tetragonal lanthanum nickel sulfide La3Ni2S6 (No. 139), +2.4% biaxial strain parallel to (001), zero out-of-plane strain
functional: rMS-RPBEl
density of states N(E) averaged over approximately E_F ± 0.4 eV: 0.466 states/eV per atom

trigonal bismuth monosulfide (BiS) (No. 164), [1-100]–[0001] shear strain: +2.4%
functional: r2SCAN+D3(BJ)
⟨d_NN⟩: 2.815 Å
shortest bond length from Bi to its first coordination sphere: 2.727 Å
largest Bi–ligand distance in the first coordination shell: 3.001 Å

orthorhombic calcium scandate (CaSc2O4) (No. 62)
functional: ωB97X
computed band gap: 10.47 eV

monoclinic copper cadmium gallium sulfide CuCdGaS3 (No. 9), P1 site ordering, fraction of unlike pairs = 71%
functional: hybrid DFT (HSE06)
formation enthalpy: -0.73 eV per atom